Simulation summary

Within Boltzmann equation in r2SCAN, tetragonal AgGaTe₂ (space group I4̄2d, #122) is found to have a fraction of the phonon thermal conductivity carried by interband tunneling at 300 K (r2SCAN BTE) of 4.90 %, a lattice thermal conductivity anisotropy κ_max/κ_min at 300 K (r2SCAN) of 1, a smallest principal value of the lattice thermal conductivity tensor at 300 K calculated with the r²SCAN functional of 1.73 W m⁻¹ K⁻¹, a mean relative phonon linewidth at 300 K (r2SCAN) of 3.1 % and a mean κ_lat at T = 300 K obtained by solving the phonon Boltzmann equation with r2SCAN force constants of 1.73 W m⁻¹ K⁻¹. Experimentally, it has a thermal conductivity of 1 W/(m K) (chalcopyrite, 300 K).
triclinic BiZn₂VO₆ (space group P1̄, #2) was studied in Boltzmann equation in r2SCAN, where its fraction of the phonon thermal conductivity carried by interband tunneling at 300 K (r2SCAN BTE) equals 20.18 %, its κph anisotropy ratio (max/min, 300 K, r2SCAN-BTE) equals 1.48, its smallest principal value of the lattice thermal conductivity tensor at 300 K from the Boltzmann transport equation with r²SCAN equals 1.41 W m⁻¹ K⁻¹, its r2SCAN Boltzmann-equation mean phonon linewidth relative to frequency at 300 K equals 3.96 % and its mean κ_lat at T = 300 K obtained by solving the phonon Boltzmann equation with r2SCAN force constants equals 1.76 W m⁻¹ K⁻¹.
Within Boltzmann equation in r2SCAN, tetragonal CdBeS₂ (space group I4̄2d, #122) is found to have a fraction of the phonon thermal conductivity carried by interband tunneling at 300 K (r2SCAN BTE) of 1.00 %, a κph anisotropy ratio (max/min, 300 K, r2SCAN-BTE) of 1.36, a smallest principal value of the lattice thermal conductivity tensor at 300 K from the Boltzmann transport equation with r²SCAN of 7.29 W m⁻¹ K⁻¹, a r2SCAN Boltzmann-equation mean phonon linewidth relative to frequency at 300 K of 1.20 % and an avg. lattice thermal conductivity (LTC) at 300 K with the r2SCAN meta-GGA of 9.03 W m⁻¹ K⁻¹.
Within Boltzmann equation in r2SCAN, trigonal SrZrTeO₆ (space group P312, #149) is found to have a fraction of the phonon thermal conductivity carried by interband tunneling at 300 K (r2SCAN BTE) of 2.96 %, a κph anisotropy ratio (max/min, 300 K, r2SCAN-BTE) of 1.76, a smallest principal value of the lattice thermal conductivity tensor at 300 K from the Boltzmann transport equation with r²SCAN of 3.43 W m⁻¹ K⁻¹, a mean relative phonon linewidth at 300 K (r2SCAN) of 1.5 % and an avg. lattice thermal conductivity (LTC) at 300 K with the r2SCAN meta-GGA of 5.18 W m⁻¹ K⁻¹.
MgMo3S4 (space group P-1) was studied in Boltzmann equation in r2SCAN, where its fraction of the phonon thermal conductivity carried by interband tunneling at 300 K (r2SCAN BTE) equals 11.92 %, its κph anisotropy ratio (max/min, 300 K, r2SCAN-BTE) equals 1.59, its smallest principal value of the lattice thermal conductivity tensor at 300 K from the Boltzmann transport equation with r²SCAN equals 1.85 W m⁻¹ K⁻¹, its r2SCAN Boltzmann-equation mean phonon linewidth relative to frequency at 300 K equals 3.62 % and its avg. lattice thermal conductivity (LTC) at 300 K with the r2SCAN meta-GGA equals 2.27 W m⁻¹ K⁻¹.
trigonal Ba₂La₃Ti₃NbO₁₅ (space group P3c1, #158) was studied in Boltzmann equation in r2SCAN, where its fraction of the phonon thermal conductivity carried by interband tunneling at 300 K (r2SCAN BTE) equals 50.68 % and its mean relative phonon linewidth at 300 K (r2SCAN) equals 4.8 %.
Within Boltzmann equation in r2SCAN, wurtzite-derived ZnSiN₂ is found to have a fraction of the phonon thermal conductivity carried by interband tunneling at 300 K (r2SCAN BTE) of 0.41 %, a κph anisotropy ratio (max/min, 300 K, r2SCAN-BTE) of 1.19, a smallest principal value of the lattice thermal conductivity tensor at 300 K calculated with the r²SCAN functional of 50.7 W m⁻¹ K⁻¹, a r2SCAN Boltzmann-equation mean phonon linewidth relative to frequency at 300 K of 0.75 % and a mean κ_lat at T = 300 K obtained by solving the phonon Boltzmann equation with r2SCAN force constants of 54.38 W m⁻¹ K⁻¹.
tetradymite-type Sb₂Te₂Se was studied in Boltzmann equation in r2SCAN+rVV10, where its fraction of the phonon thermal conductivity carried by interband tunneling at 300 K (r2SCAN BTE) equals 8.46 %, its κph anisotropy ratio (max/min, 300 K, r2SCAN-BTE) equals 3.73, its smallest principal value of the lattice thermal conductivity tensor at 300 K from the Boltzmann transport equation with r²SCAN equals 0.68 W m⁻¹ K⁻¹, its r2SCAN Boltzmann-equation mean phonon linewidth relative to frequency at 300 K equals 3.38 % and its mean κ_lat at T = 300 K obtained by solving the phonon Boltzmann equation with r2SCAN force constants equals 1.92 W m⁻¹ K⁻¹.
Within Boltzmann equation in r2SCAN+rVV10, cubic BaPo (space group Fm3̄m, #225) is found to have a fraction of the phonon thermal conductivity carried by interband tunneling at 300 K (r2SCAN BTE) of 0.75 %, a κph anisotropy ratio (max/min, 300 K, r2SCAN-BTE) of 1.00, a smallest principal value of the lattice thermal conductivity tensor at 300 K from the Boltzmann transport equation with r²SCAN of 6.48 W m⁻¹ K⁻¹, a r2SCAN Boltzmann-equation mean phonon linewidth relative to frequency at 300 K of 1.01 % and a mean κ_lat at T = 300 K obtained by solving the phonon Boltzmann equation with r2SCAN force constants of 6.48 W m⁻¹ K⁻¹.
Within Boltzmann equation in r2SCAN, rhombohedral Mg₂ScCr₃S₈ (space group R3̄m, #166) is found to have a fraction of the phonon thermal conductivity carried by interband tunneling at 300 K (r2SCAN BTE) of 1.92 % and a r2SCAN Boltzmann-equation mean phonon linewidth relative to frequency at 300 K of 0.66 %.
GeAs2 (space group Pbam) was studied in Boltzmann equation in r2SCAN+D4, where its fraction of the phonon thermal conductivity carried by interband tunneling at 300 K (r2SCAN BTE) equals 0.00 %, its mean κ_lat at T = 300 K obtained by solving the phonon Boltzmann equation with r2SCAN force constants equals 12.02 W m⁻¹ K⁻¹, its mode-averaged phonon linewidth normalized by frequency at 300 K in r2SCAN with van der Waals corrections equals 0.5 %, its smallest principal value of the lattice thermal conductivity tensor at 300 K from the Boltzmann transport equation with r²SCAN equals 1.43 W m⁻¹ K⁻¹ and its ratio of the largest to the smallest principal lattice thermal conductivity at 300 K in r2SCAN with van der Waals interactions equals 21.0.
Mg4Te3Se (space group P-4m2) was studied in Boltzmann equation in r2SCAN, where its fraction of the phonon thermal conductivity carried by interband tunneling at 300 K (r2SCAN BTE) equals 0.53 %, its κph anisotropy ratio (max/min, 300 K, r2SCAN-BTE) equals 1.24, its smallest principal value of the lattice thermal conductivity tensor at 300 K from the Boltzmann transport equation with r²SCAN equals 10.08 W m⁻¹ K⁻¹, its r2SCAN Boltzmann-equation mean phonon linewidth relative to frequency at 300 K equals 0.73 % and its avg. lattice thermal conductivity (LTC) at 300 K with the r2SCAN meta-GGA equals 11.7 W m⁻¹ K⁻¹.
Within Boltzmann equation in r2SCAN, SrCaLaBiO6 (space group Pc) is found to have a fraction of the phonon thermal conductivity carried by interband tunneling at 300 K (r2SCAN BTE) of 15.32 %, a lattice thermal conductivity anisotropy κ_max/κ_min at 300 K (r2SCAN) of 1.03, a smallest principal value of the lattice thermal conductivity tensor at 300 K calculated with the r²SCAN functional of 2.39 W m⁻¹ K⁻¹, a mean relative phonon linewidth at 300 K (r2SCAN) of 3.5 % and a mean κ_lat at T = 300 K obtained by solving the phonon Boltzmann equation with r2SCAN force constants of 2.43 W m⁻¹ K⁻¹.
Within Boltzmann equation in r2SCAN, tetragonal CdBe₄Te₅ (space group I4̄m2, #119) is found to have a fraction of the phonon thermal conductivity carried by interband tunneling at 300 K (r2SCAN BTE) of 0.75 %, a lattice thermal conductivity anisotropy κ_max/κ_min at 300 K (r2SCAN) of 2.61, a smallest principal value of the lattice thermal conductivity tensor at 300 K calculated with the r²SCAN functional of 5.27 W m⁻¹ K⁻¹, a mean relative phonon linewidth at 300 K (r2SCAN) of 0.6 % and a mean κ_lat at T = 300 K obtained by solving the phonon Boltzmann equation with r2SCAN force constants of 10.94 W m⁻¹ K⁻¹.
rhombohedral Lu₃ScO₆ (space group R3̄, #148) was studied in Boltzmann equation in r2SCAN, where its fraction of the phonon thermal conductivity carried by interband tunneling at 300 K (r2SCAN BTE) equals 2.82 %, its κph anisotropy ratio (max/min, 300 K, r2SCAN-BTE) equals 1.14, its smallest principal value of the lattice thermal conductivity tensor at 300 K from the Boltzmann transport equation with r²SCAN equals 11.92 W m⁻¹ K⁻¹, its r2SCAN Boltzmann-equation mean phonon linewidth relative to frequency at 300 K equals 1.42 %, its mean κ_lat at T = 300 K obtained by solving the phonon Boltzmann equation with r2SCAN force constants equals 13.03 W m⁻¹ K⁻¹ and its direction-averaged κL (r2SCAN, 300 K, 20 nm grains) equals 2.95 W m⁻¹ K⁻¹.
Within Boltzmann equation in r2SCAN, monoclinic LiNb₃O₈ (space group P2₁/c, #14) is found to have a fraction of the phonon thermal conductivity carried by interband tunneling at 300 K (r2SCAN BTE) of 25.37 %, a κph anisotropy ratio (max/min, 300 K, r2SCAN-BTE) of 1.59, a smallest principal value of the lattice thermal conductivity tensor at 300 K from the Boltzmann transport equation with r²SCAN of 2.15 W m⁻¹ K⁻¹, a r2SCAN Boltzmann-equation mean phonon linewidth relative to frequency at 300 K of 3.48 % and an avg. lattice thermal conductivity (LTC) at 300 K with the r2SCAN meta-GGA of 2.7 W m⁻¹ K⁻¹.
tetragonal SrMg₃GeN₄ (space group I4₁/a, #88) was studied in Boltzmann equation in r2SCAN, where its fraction of the phonon thermal conductivity carried by interband tunneling at 300 K (r2SCAN BTE) equals 19.70 %, its κph anisotropy ratio (max/min, 300 K, r2SCAN-BTE) equals 1.10, its smallest principal value of the lattice thermal conductivity tensor at 300 K calculated with the r²SCAN functional equals 3.45 W m⁻¹ K⁻¹, its r2SCAN Boltzmann-equation mean phonon linewidth relative to frequency at 300 K equals 1.33 % and its mean κ_lat at T = 300 K obtained by solving the phonon Boltzmann equation with r2SCAN force constants equals 3.56 W m⁻¹ K⁻¹.
Within Boltzmann equation in r2SCAN, Zn2Ge3O8 (space group P4332) is found to have a fraction of the phonon thermal conductivity carried by interband tunneling at 300 K (r2SCAN BTE) of 4.66 %, a κph anisotropy ratio (max/min, 300 K, r2SCAN-BTE) of 1.00, a smallest principal value of the lattice thermal conductivity tensor at 300 K calculated with the r²SCAN functional of 10.96 W m⁻¹ K⁻¹, a r2SCAN Boltzmann-equation mean phonon linewidth relative to frequency at 300 K of 1.44 % and a mean κ_lat at T = 300 K obtained by solving the phonon Boltzmann equation with r2SCAN force constants of 10.96 W m⁻¹ K⁻¹.
Cs2HfS3 (space group Cmcm) was studied in Boltzmann equation in r2SCAN+rVV10, where its fraction of the phonon thermal conductivity carried by interband tunneling at 300 K (r2SCAN BTE) equals 15.34 %, its κph anisotropy ratio (max/min, 300 K, r2SCAN-BTE) equals 2.77, its smallest principal value of the lattice thermal conductivity tensor at 300 K from the Boltzmann transport equation with r²SCAN equals 0.45 W m⁻¹ K⁻¹, its r2SCAN Boltzmann-equation mean phonon linewidth relative to frequency at 300 K equals 5.56 % and its average lattice thermal conductivity at 300 K (r2SCAN+rVV10) equals 0.70 W m⁻¹ K⁻¹.
Within Boltzmann equation in r2SCAN+rVV10, stannite Cu₂MgSnS₄ is found to have a fraction of the phonon thermal conductivity carried by interband tunneling at 300 K (r2SCAN BTE) of 2.19 %, a ratio of the largest to the smallest principal lattice thermal conductivity at 300 K in r2SCAN with van der Waals interactions of 1.14, a smallest principal value of the lattice thermal conductivity tensor at 300 K from r²SCAN with van der Waals interactions of 5.84 W m⁻¹ K⁻¹, a mode-averaged phonon linewidth normalized by frequency at 300 K in r2SCAN with van der Waals corrections of 3.1 % and a mean κ_lat at T = 300 K obtained by solving the phonon Boltzmann equation with r2SCAN force constants of 6.38 W m⁻¹ K⁻¹.
Ba3B2S6 (space group C2/c) was studied in Boltzmann equation in r2SCAN, where its fraction of the phonon thermal conductivity carried by interband tunneling at 300 K (r2SCAN BTE) equals 10.51 %, its κph anisotropy ratio (max/min, 300 K, r2SCAN-BTE) equals 1.27, its smallest principal value of the lattice thermal conductivity tensor at 300 K from the Boltzmann transport equation with r²SCAN equals 1.25 W m⁻¹ K⁻¹, its r2SCAN Boltzmann-equation mean phonon linewidth relative to frequency at 300 K equals 2.58 % and its avg. lattice thermal conductivity (LTC) at 300 K with the r2SCAN meta-GGA equals 1.41 W m⁻¹ K⁻¹.
chalcopyrite MgSnAs₂ was studied in Boltzmann equation in r2SCAN, where its fraction of the phonon thermal conductivity carried by interband tunneling at 300 K (r2SCAN BTE) equals 0.81 %, its κph anisotropy ratio (max/min, 300 K, r2SCAN-BTE) equals 1.05, its smallest principal value of the lattice thermal conductivity tensor at 300 K from the Boltzmann transport equation with r²SCAN equals 13.71 W m⁻¹ K⁻¹, its r2SCAN Boltzmann-equation mean phonon linewidth relative to frequency at 300 K equals 0.70 % and its mean κ_lat at T = 300 K obtained by solving the phonon Boltzmann equation with r2SCAN force constants equals 13.95 W m⁻¹ K⁻¹.
Within Boltzmann equation in r2SCAN, monoclinic Cu₂GaAlSe₂S₂ (space group C2, #5) is found to have a fraction of the phonon thermal conductivity carried by interband tunneling at 300 K (r2SCAN BTE) of 1.58 %, a κph anisotropy ratio (max/min, 300 K, r2SCAN-BTE) of 1.15, a smallest principal value of the lattice thermal conductivity tensor at 300 K from the Boltzmann transport equation with r²SCAN of 6.00 W m⁻¹ K⁻¹, a r2SCAN Boltzmann-equation mean phonon linewidth relative to frequency at 300 K of 2.57 % and an avg. lattice thermal conductivity (LTC) at 300 K with the r2SCAN meta-GGA of 6.4 W m⁻¹ K⁻¹.
Within Boltzmann equation in r2SCAN+rVV10, ZrSnTe4 (space group Cmc21) is found to have a fraction of the phonon thermal conductivity carried by interband tunneling at 300 K (r2SCAN BTE) of 2.00 %, a κph anisotropy ratio (max/min, 300 K, r2SCAN-BTE) of 7.21, a smallest principal value of the lattice thermal conductivity tensor at 300 K from the Boltzmann transport equation with r²SCAN of 0.83 W m⁻¹ K⁻¹, a r2SCAN Boltzmann-equation mean phonon linewidth relative to frequency at 300 K of 1.70 %, a mean κ_lat at T = 300 K obtained by solving the phonon Boltzmann equation with r2SCAN force constants of 2.92 W m⁻¹ K⁻¹ and a direction-averaged lattice thermal conductivity κL for 20 nm grains at 300 K from dispersion-corrected r2SCAN of 1.01 W m⁻¹ K⁻¹.